Computed values

Rh (No. 225), Sn at a substitutional site; r²SCAN; point-defect relaxation volume from a 216-site supercell calculation: 5.7 Å³; separation between the defect atom and its nearest Rh neighbour: 2.73 Å; net atomic charge of the Sn defect atom from Bader analysis: 0.91 e